Simulation summary

Calculations on tetragonal Hf2SnTiO8 (hafnium tin titanium oxide) [I-42m] with r²SCAN yield a formation energy per atom of -3.17 eV atom⁻¹.

With LDA, we obtain for Ga4TeSe3 [P-3m1] (P-3m1 order with 17% unlike pairs) a formation energy per atom of -0.47 eV atom⁻¹.

With PBE, we obtain for tetragonal LiAgO (lithium silver oxide) [I4/mmm] a formation energy per atom of -1.03 eV atom⁻¹.

With rev-vdW-DF2, we obtain for trigonal HfSiCSn [P3m1] (remark: doubtful: it includes the strain energy of another functional's geometry) a formation energy per atom of 0.35 eV atom⁻¹.

Calculations on tetragonal TiNbO4 (titanium niobium oxide) [P-4m2] with PBEsol (remark: doubtful: it includes the strain energy of another functional's geometry) yield a formation energy per atom of -2.76 eV atom⁻¹.

With PBE, we obtain for monoclinic Pt2Ni2GeSi3 [Pm] a formation energy per atom of -0.52 eV atom⁻¹.

Calculations on trigonal W2MoReS8 (tungsten molybdenum rhenium sulfide) [P3m1] with SevenNet-0 (machine-learned potential) (remark: doubtful: it includes the strain energy of another functional's geometry) yield a formation energy per atom of -0.75 eV atom⁻¹.

Calculations on tetragonal ZrTiO4 (zirconium titanate) [P-4m2] with PBE (remark: doubtful: it includes the strain energy of another functional's geometry) yield a formation energy per atom of -3.10 eV atom⁻¹. As measured, ZrTiO4 (Pbcn) has a formation enthalpy of -2024.1 kJ/mol (298 K).

Calculations on tetragonal Cs3K2Cl5 (cesium potassium chloride) [P4/mmm] with PET-MAD-S 1.6 (machine-learned potential) yield a formation energy per atom of -2.23 eV atom⁻¹.

Calculations on trigonal HgBe3S4 (mercury beryllium sulfide) [P3m1] with PBE yield a formation energy per atom of -0.70 eV atom⁻¹.

Calculations on hexagonal ScVSe2Te2 [P-6m2] with LDA (remark: doubtful: it includes the strain energy of another functional's geometry) yield a formation energy per atom of -0.69 eV atom⁻¹.

With SevenNet-l3i5 (machine-learned potential), we obtain for orthorhombic Y2V2AlSb (yttrium vanadium aluminum antimonide) [Amm2] (remark: not the ground state) a formation energy per atom of -0.29 eV atom⁻¹.

With MACE-MPA-0 (machine-learned potential), we obtain for MnCrB7C [Pm] a formation energy per atom of -0.18 eV atom⁻¹.

Calculations on Cd2InAsO2 [I4/mmm] with MACE-MPA-0 (machine-learned potential) yield a formation energy per atom of -0.66 eV atom⁻¹.

With PET-MAD-S 1.6 (machine-learned potential), we obtain for tetragonal K2PbSnF6 (potassium lead tin fluoride) [P4/mmm] a formation energy per atom of -2.57 eV atom⁻¹.

With SevenNet-l3i5 (machine-learned potential), we obtain for Hg2PI [R3m] (remark: doubtful: it relaxed to a cell whose proportions differ from the given one's by over 8%) a formation energy per atom of -0.11 eV atom⁻¹.